the gas-phase reaction ZrCl3(NH2) → ZrCl2(NH2) + Cl was studied in a collision-limit estimate on ωB97M(2)//PBE0-D3(BJ) (remark: not checked against measurements), where its upper bound on log10(k∞/s⁻¹) at 200 °C equals -36.7, its upper bound on log10(k∞/s⁻¹) at 300 °C equals -27.5 and its upper bound on log10(k∞/s⁻¹) at 400 °C equals -21.0.

Within a collision-limit estimate on ωB97M-V//PBE0-D3(BJ), the gas-phase reaction Hf(NMe2) → Hf + NMe2 (remark: not checked against measurements; spin-orbit coupling is treated only roughly) is found to have an upper bound on log10(k∞/s⁻¹) at 200 °C of -20.4, an upper bound on log10(k∞/s⁻¹) at 300 °C of -14.0 and an upper bound on log10(k∞/s⁻¹) at 400 °C of -9.4.

Within a collision-limit estimate on ωB97M-V//PBE0-D3(BJ), the gas-phase reaction ZrCl4(NCMe) → ZrCl4 + MeCN (NCMe: acetonitrile) (remark: not checked against measurements) is found to have an upper bound on log10(k∞/s⁻¹) at 200 °C of 9.5, an upper bound on log10(k∞/s⁻¹) at 300 °C of 10.9 and an upper bound on log10(k∞/s⁻¹) at 400 °C of 11.8.

Within a collision-limit estimate on ωB97M-V//PBE0-D3(BJ), the gas-phase reaction Hf(NMe2)3(OCH2CF3) → Hf(NMe2)3 + OCH2CF3 (remark: not checked against measurements) is found to have an upper bound on log10(k∞/s⁻¹) at 200 °C of -38.3, an upper bound on log10(k∞/s⁻¹) at 300 °C of -28.1 and an upper bound on log10(k∞/s⁻¹) at 400 °C of -20.9.

Within a collision-limit estimate on ωB97M(2)//PBE0-D3(BJ), the gas-phase reaction [Ga(OH)]2 → 2 Ga(OH) (remark: not checked against measurements) is found to have an upper bound on log10(k∞/s⁻¹) at 200 °C of 5.7, an upper bound on log10(k∞/s⁻¹) at 300 °C of 7.8 and an upper bound on log10(k∞/s⁻¹) at 400 °C of 9.3.

Within a collision-limit estimate on ωB97M(2)//PBE0-D3(BJ), the gas-phase reaction Hf(NMe2)3(Me-amd) → Hf(NMe2)2(Me-amd) + NMe2 (Me-amd: N,N'-dimethylacetamidinato) (remark: not checked against measurements) is found to have an upper bound on log10(k∞/s⁻¹) at 200 °C of -23.3, an upper bound on log10(k∞/s⁻¹) at 300 °C of -15.7 and an upper bound on log10(k∞/s⁻¹) at 400 °C of -10.4.

Within a collision-limit estimate on ωB97M-V//PBE0-D3(BJ), the gas-phase reaction FeCl3 → FeCl2 + Cl (remark: not checked against measurements; unsure, as CCSD(T) disagrees) is found to have an upper bound on log10(k∞/s⁻¹) at 200 °C of -7.4, an upper bound on log10(k∞/s⁻¹) at 300 °C of -3.3 and an upper bound on log10(k∞/s⁻¹) at 400 °C of -0.5.

the gas-phase reaction BMe(NH2)2 → BMe(NH2) + NH2 was studied in a collision-limit estimate on r2SCAN-D4//PBE0-D3(BJ) (remark: not checked against measurements), where its upper bound on log10(k∞/s⁻¹) at 200 °C equals -36.4, its upper bound on log10(k∞/s⁻¹) at 300 °C equals -26.8 and its upper bound on log10(k∞/s⁻¹) at 400 °C equals -20.0.

the gas-phase reaction ZrCl2(NH2)2 → ZrCl2(NH2) + NH2 was studied in a collision-limit estimate on CCSD(T)//PBE0-D3(BJ) (remark: not checked against measurements), where its upper bound on log10(k∞/s⁻¹) at 200 °C equals -27.4, its upper bound on log10(k∞/s⁻¹) at 300 °C equals -19.6 and its upper bound on log10(k∞/s⁻¹) at 400 °C equals -14.1.

the gas-phase reaction Se(OMe)2 → Se(OMe) + OMe was studied in a collision-limit estimate on PBE0-D3(BJ) (remark: not checked against measurements), where its upper bound on log10(k∞/s⁻¹) at 200 °C equals -6.0, its upper bound on log10(k∞/s⁻¹) at 300 °C equals -1.7 and its upper bound on log10(k∞/s⁻¹) at 400 °C equals 1.4.

Within a collision-limit estimate on PBE0-D3(BJ), the gas-phase reaction GeHBr3 → GeHBr2 + Br (remark: not checked against measurements) is found to have an upper bound on log10(k∞/s⁻¹) at 200 °C of -17.2, an upper bound on log10(k∞/s⁻¹) at 300 °C of -11.2 and an upper bound on log10(k∞/s⁻¹) at 400 °C of -6.9.

the gas-phase reaction Ga(CH2tBu)Cl2 → GaCl2 + CH2tBu was studied in a collision-limit estimate on ωB97M-V//PBE0-D3(BJ) (remark: not checked against measurements), where its upper bound on log10(k∞/s⁻¹) at 200 °C equals -13.9, its upper bound on log10(k∞/s⁻¹) at 300 °C equals -7.9 and its upper bound on log10(k∞/s⁻¹) at 400 °C equals -3.7.

the gas-phase reaction ReCp(CO)2(py) → ReCp(CO)2 + pyridine (py: pyridine) was studied in a collision-limit estimate on ωB97M-V//PBE0-D3(BJ) (remark: not checked against measurements), where its upper bound on log10(k∞/s⁻¹) at 200 °C equals -1.3, its upper bound on log10(k∞/s⁻¹) at 300 °C equals 2.2 and its upper bound on log10(k∞/s⁻¹) at 400 °C equals 4.7.

Within a collision-limit estimate on ωB97M-V//PBE0-D3(BJ), the gas-phase reaction Pd(dmamp)2 → Pd(dmamp) + dmamp (dmamp: 1-dimethylamino-2-methyl-2-propoxo) (remark: not checked against measurements) is found to have an upper bound on log10(k∞/s⁻¹) at 200 °C of -20.9, an upper bound on log10(k∞/s⁻¹) at 300 °C of -13.2 and an upper bound on log10(k∞/s⁻¹) at 400 °C of -7.8.

the gas-phase reaction YCp3(thf) → YCp3 + THF (thf: tetrahydrofuran) was studied in a collision-limit estimate on ωB97M(2)//PBE0-D3(BJ) (remark: not checked against measurements), where its upper bound on log10(k∞/s⁻¹) at 200 °C equals 11.2 and its upper bound on log10(k∞/s⁻¹) at 300 °C equals 12.4.

the gas-phase reaction [CoBr2]2 → 2 CoBr2 was studied in a collision-limit estimate on r2SCAN-D4//PBE0-D3(BJ) (remark: not checked against measurements; a ground state's spin is unsure), where its upper bound on log10(k∞/s⁻¹) at 200 °C equals 3.6, its upper bound on log10(k∞/s⁻¹) at 300 °C equals 6.0 and its upper bound on log10(k∞/s⁻¹) at 400 °C equals 7.8.

Within a collision-limit estimate on CCSD(T)//PBE0-D3(BJ), the gas-phase reaction BF3(NMe3) → BF3 + NMe3 (remark: not checked against measurements) is found to have an upper bound on log10(k∞/s⁻¹) at 200 °C of 5.3, an upper bound on log10(k∞/s⁻¹) at 300 °C of 7.7 and an upper bound on log10(k∞/s⁻¹) at 400 °C of 9.3.

Within a collision-limit estimate on r2SCAN-D4//PBE0-D3(BJ), the gas-phase reaction [Al(OtBu)3]2 → 2 Al(OtBu)3 (remark: not checked against measurements) is found to have an upper bound on log10(k∞/s⁻¹) at 200 °C of -9.3, an upper bound on log10(k∞/s⁻¹) at 300 °C of -4.0 and an upper bound on log10(k∞/s⁻¹) at 400 °C of -0.4.

the gas-phase reaction AsMe2(NEt2) → AsMe2 + NEt2 was studied in a collision-limit estimate on PBE0-D3(BJ) (remark: not checked against measurements), where its upper bound on log10(k∞/s⁻¹) at 200 °C equals -4.5, its upper bound on log10(k∞/s⁻¹) at 300 °C equals -0.3 and its upper bound on log10(k∞/s⁻¹) at 400 °C equals 2.7.

Within a collision-limit estimate on r2SCAN-D4//PBE0-D3(BJ), the gas-phase reaction [InMe2(OiPr)]2 → 2 InMe2(OiPr) (remark: not checked against measurements) is found to have an upper bound on log10(k∞/s⁻¹) at 200 °C of -2.3, an upper bound on log10(k∞/s⁻¹) at 300 °C of 1.8 and an upper bound on log10(k∞/s⁻¹) at 400 °C of 4.6.

Within a collision-limit estimate on ωB97M(2)//PBE0-D3(BJ), the gas-phase reaction SiH2(OMe2) → SiH2 + Me2O (remark: not checked against measurements) is found to have an upper bound on log10(k∞/s⁻¹) at 200 °C of 7.6, an upper bound on log10(k∞/s⁻¹) at 300 °C of 9.2 and an upper bound on log10(k∞/s⁻¹) at 400 °C of 10.4.

the gas-phase reaction GaH3(OH2) → GaH3 + H2O was studied in a collision-limit estimate on CCSD(T)//PBE0-D3(BJ) (remark: not checked against measurements), where its upper bound on log10(k∞/s⁻¹) at 200 °C equals 10.6, its upper bound on log10(k∞/s⁻¹) at 300 °C equals 11.4 and its upper bound on log10(k∞/s⁻¹) at 400 °C equals 12.0.

the gas-phase reaction ZnH(NH2) → Zn(NH2) + H was studied in a collision-limit estimate on ωB97M-V//PBE0-D3(BJ) (remark: not checked against measurements), where its upper bound on log10(k∞/s⁻¹) at 200 °C equals -21.6, its upper bound on log10(k∞/s⁻¹) at 300 °C equals -15.0 and its upper bound on log10(k∞/s⁻¹) at 400 °C equals -10.3.

Within a collision-limit estimate on ωB97M-V//PBE0-D3(BJ), the gas-phase reaction [Zn(Me-amd)2]2 → 2 Zn(Me-amd)2 (Me-amd: N,N'-dimethylacetamidinato) (remark: not checked against measurements) is found to have an upper bound on log10(k∞/s⁻¹) at 200 °C of 6.7, an upper bound on log10(k∞/s⁻¹) at 300 °C of 9.3 and an upper bound on log10(k∞/s⁻¹) at 400 °C of 11.1.

the gas-phase reaction Al(NMe2)(OH)2 → Al(OH)2 + NMe2 was studied in a collision-limit estimate on CCSD(T)//PBE0-D3(BJ) (remark: not checked against measurements), where its upper bound on log10(k∞/s⁻¹) at 200 °C equals -23.9, its upper bound on log10(k∞/s⁻¹) at 300 °C equals -16.4 and its upper bound on log10(k∞/s⁻¹) at 400 °C equals -11.2.

Within a collision-limit estimate on ωB97M(2)//PBE0-D3(BJ), the gas-phase reaction BMe2(CH2SiMe3) → BMe2 + CH2SiMe3 (remark: not checked against measurements) is found to have an upper bound on log10(k∞/s⁻¹) at 200 °C of -28.7, an upper bound on log10(k∞/s⁻¹) at 300 °C of -20.1 and an upper bound on log10(k∞/s⁻¹) at 400 °C of -14.1.

Within a collision-limit estimate on ωB97M-V//PBE0-D3(BJ), the gas-phase reaction [GaCl2(NH2)]2 → 2 GaCl2(NH2) (remark: not checked against measurements) is found to have an upper bound on log10(k∞/s⁻¹) at 200 °C of -3.9, an upper bound on log10(k∞/s⁻¹) at 300 °C of 0.5 and an upper bound on log10(k∞/s⁻¹) at 400 °C of 3.6.

Within a collision-limit estimate on r2SCAN-D4//PBE0-D3(BJ), the gas-phase reaction IrCp(CO)(SMe2) → IrCp(SMe2) + CO (remark: not checked against measurements; a ground state's spin is unsure) is found to have an upper bound on log10(k∞/s⁻¹) at 200 °C of -14.7, an upper bound on log10(k∞/s⁻¹) at 300 °C of -8.9 and an upper bound on log10(k∞/s⁻¹) at 400 °C of -4.8.

Within a collision-limit estimate on PBE0-D3(BJ), the gas-phase reaction RhCp(CO)(NCMe) → RhCp(CO) + MeCN (NCMe: acetonitrile) (remark: not checked against measurements; a ground state's spin is unsure) is found to have an upper bound on log10(k∞/s⁻¹) at 200 °C of 2.4, an upper bound on log10(k∞/s⁻¹) at 300 °C of 5.1 and an upper bound on log10(k∞/s⁻¹) at 400 °C of 6.9.

the gas-phase reaction FeCpMe(CO)2 → FeCpMe(CO) + CO was studied in a collision-limit estimate on ωB97M-V//PBE0-D3(BJ) (remark: not checked against measurements; unsure, as CCSD(T) disagrees), where its upper bound on log10(k∞/s⁻¹) at 200 °C equals 7.3, its upper bound on log10(k∞/s⁻¹) at 300 °C equals 9.4 and its upper bound on log10(k∞/s⁻¹) at 400 °C equals 10.9.

the gas-phase reaction ScCp2(SMe) → ScCp2 + SMe was studied in a collision-limit estimate on CCSD(T)//PBE0-D3(BJ) (remark: not checked against measurements), where its upper bound on log10(k∞/s⁻¹) at 200 °C equals -20.3, its upper bound on log10(k∞/s⁻¹) at 300 °C equals -13.5 and its upper bound on log10(k∞/s⁻¹) at 400 °C equals -8.6.

the gas-phase reaction Hf(OMe)4(NHMe2) → Hf(OMe)4 + HNMe2 was studied in a collision-limit estimate on ωB97M-V//PBE0-D3(BJ) (remark: not checked against measurements), where its upper bound on log10(k∞/s⁻¹) at 200 °C equals 9.5, its upper bound on log10(k∞/s⁻¹) at 300 °C equals 10.9 and its upper bound on log10(k∞/s⁻¹) at 400 °C equals 11.9.